First-principles data

orthorhombic Ti$_2$SnO$_6$ (C222), on the lattice of Ti2GeO6 | HSE06 hybrid DFT | theoretical minimum direct energy gap 5.379 eV
trigonal Sr$_3$In$_3$Si$_2$TaO$_{14}$ (P321) | DFT (PBEsol) | theoretical minimum direct energy gap 3.027 eV